Computed values

At the mBEEF level, Sb substituting for Se (next to 4 Hg) in MgHg3Se2Te2 (Pmm2) (1 in 8) shows a calculated ε(lowest unoccupied) − ε(highest occupied) of 0.000 eV.
At the DFT (PBEsol) level, Mg_{Pb} in pyrite-type plumbic oxide (x_Mg = 12.5%) shows a calculated ε(lowest unoccupied) − ε(highest occupied) of 0.000 eV.
According to DFT (PBEsol), neutral v_{Mn} in a sheet of MnSnS₄ (cell size N_atoms = 36) (remark: doubtful: the moment doesn't fit the electron count, so bands are partly filled on this k-mesh) has a calculated ε(lowest unoccupied) − ε(highest occupied) of 0.000 eV.
At the hybrid DFT (HSE06) level, Cr_{Nb} in niobium diarsenide (No. 12) (x_Cr = 6.25%) shows a calculated ε(lowest unoccupied) − ε(highest occupied) of 0.033 eV, a net spin magnetic moment per cell of 1 μ_B and a highest spin magnetic moment among all atomic sites of 3.013 μ_B.
According to SOGGA, CdHgSeTe (No. 160) has a calculated ε(lowest unoccupied) − ε(highest occupied) of 0.000 eV.
According to DFT-LDA, neutral v_{As} (site 3 of 4) in BeAs₂ (No. 14) (cell size N_atoms = 48) (remark: doubtful: the moment doesn't fit the electron count, so bands are partly filled on this k-mesh) has a calculated ε(lowest unoccupied) − ε(highest occupied) of 0.000 eV.
According to rev-vdW-DF2, SrRu₂O₆ (No. 162) has a calculated ε(lowest unoccupied) − ε(highest occupied) of 0.000 eV.
According to hybrid DFT (HSE06), neutral Hg_{Te} (site 3 of 3) in Hg₇STe₆ (No. 119) (cell size N_atoms = 28) (remark: doubtful: the moment doesn't fit the electron count, so bands are partly filled on this k-mesh) has a calculated ε(lowest unoccupied) − ε(highest occupied) of 0.000 eV, a net spin magnetic moment per cell of 1.25 μ_B and a highest spin magnetic moment among all atomic sites of 0.074 μ_B.
At the BEEF-vdW level, neutral v_{Cd} (site 2 of 4) in Cd₄Hg₃S₆Se (No. 160) (cell size N_atoms = 42) (remark: doubtful: the moment doesn't fit the electron count, so bands are partly filled on this k-mesh) shows a calculated ε(lowest unoccupied) − ε(highest occupied) of 0.000 eV.
At the HSEsol level, RbGeVCl₆ (No. 149) shows a calculated ε(lowest unoccupied) − ε(highest occupied) of 1.553 eV and a highest spin magnetic moment among all atomic sites of 1.865 μ_B.
According to hybrid DFT (HSE06), Ti_{Al} in Mg₂AgAlTe₄ (No. 121) (1 of 5 replaced) has a calculated ε(lowest unoccupied) − ε(highest occupied) of 2.260 eV, a net spin magnetic moment per cell of 1 μ_B and a highest spin magnetic moment among all atomic sites of 0.976 μ_B.
According to DFT (PBEsol), O_{S} in Cd₄SSe₂Te (No. 38) (1 of 4 replaced) has a calculated ε(lowest unoccupied) − ε(highest occupied) of 0.000 eV.
According to DFT (PBEsol), Pb_{In} (next to 2 As and 2 P) in In₂Ga₄PAs₅ (No. 8) (1 of 6 replaced) has a calculated ε(lowest unoccupied) − ε(highest occupied) of 0.000 eV.
According to hybrid DFT (HSE06), RaCo2F6 (P-31m) has a calculated ε(lowest unoccupied) − ε(highest occupied) of 5.044 eV and a highest spin magnetic moment among all atomic sites of 2.778 μ_B.
At the r2SCAN+SOC level, neutral Sbᵢ in InAl₅As₅Sb (No. 6) (cell size N_atoms = 24) shows a calculated ε(lowest unoccupied) − ε(highest occupied) of 0.000 eV.
At the MS1 level, neutral v_{H} (site 2 of 2) in tetragonal dimagnesium cobalt pentahydride (cell size N_atoms = 32) shows a calculated ε(lowest unoccupied) − ε(highest occupied) of 0.000 eV.